DFT results

- Na3MnH6 (R-3): r²SCAN net magnetization 0.2 μB/atom
- LiHg$_{2}$BSe$_{4}$ (I-4), +1.5% (001) biaxial strain: r²SCAN strain component in the direction normal to (001) -1.867 %
- MgGaPd$_{2}$ (Fm-3m): HSE heat of formation -0.9 eV per atom
- cubic GaN: GW (G0W0 from HSE06) calculated bandgap 3.5 eV [experimental value: band gap 3.3 eV (zincblende, low temperature)]
- Rh$_{3}$NiGa$_{2}$ (P-3m1), +0.75% shear, axes [0001] and [11-20]: PET-OMat-S (machine-learned potential) elastic strain energy 0.169 meV/atom, shear component of the stress tensor 0.531 GPa
- MoPt$_{3}$ (P6$_{3}$/mmc): r²SCAN volume 15 Å³ per atom
- LaAgAlSi2 (I4mm): HSE calculated bandgap 0.0 eV
- LiYTe2 (P3m1): r²SCAN calculated minimum direct energy gap 2.544 eV
- Hf$_{2}$NbBi (P4/mmm): HSE D(E) averaged from about 0.2 eV below to about 0.2 eV above E$_{F}$ 0.495 states/eV per atom, Fermi velocity averaged over the Fermi surface 5.309 10⁵ m/s, isotropic shear modulus μ (Hill approximation) 66.79 GPa, polycrystalline Young's modulus (Hill) 170.3 GPa, elastic constant C$_{11}$ 205.8 GPa, elastic constant C$_{12}$ 97.94 GPa
- Ti2SSeTe2 (P3m1), fixed Hf2SSeTe2 cell: DFT-LDA D(E) averaged from about 0.4 eV below to about 0.4 eV above E$_{F}$ 0.696 states/eV per atom
- Mg$_{3}$CdZn$_{2}$Se$_{6}$ (P1): r²SCAN m$_{e}$* 0.17 mₑ
- Mg$_{2}$ScPb (P4/mmm): rVV10 D(E) averaged from about 0.2 eV below to about 0.2 eV above E$_{F}$ 0.424 states/eV per atom, Fermi velocity averaged over the Fermi surface 6.017 10⁵ m/s
- Sc$_{2}$AgZn (P4/mmm): vdW-DF3-opt1 volume 19 Å³ per atom
- MnSn$_{4}$ (Fmmm): r²SCAN compression modulus 53 GPa
- W2GaC (R3m): MACE-MPA-0 (machine-learned potential) compression modulus 201 GPa
- MgBeZn2Se4 (P3m1): r2SCAN+D3(BJ)-ATM lowest optical-branch frequency at the BZ center (negative for an imaginary mode) 43.06 1/cm, average ε$_{∞}$ 5.557, directionally averaged long-wavelength refractive index 2.357, extraordinary minus ordinary refractive index 0.010